{"compound": "monoclinic Al3Zn2", "space_group": "#12", "method": "r2SCAN", "plasma frequency [eV]": 9.19, "rms Fermi velocity [×10⁵ m/s]": 12.1, "resistivity times mean free path [×10⁻¹⁶ Ω m²]": 7.61, "lowest plasma frequency [eV]": 8.36, "highest plasma frequency [eV]": 10.24, "resistivity times mean free path along best axis [×10⁻¹⁶ Ω m²]": 6.51}
{"compound": "orthorhombic HfSc", "space_group": "#59", "method": "r2SCAN", "plasma frequency [eV]": 3.18, "rms Fermi velocity [×10⁵ m/s]": 2.48, "resistivity times mean free path [×10⁻¹⁶ Ω m²]": 13.3, "lowest plasma frequency [eV]": 2.90, "highest plasma frequency [eV]": 3.32, "resistivity times mean free path along best axis [×10⁻¹⁶ Ω m²]": 11.5}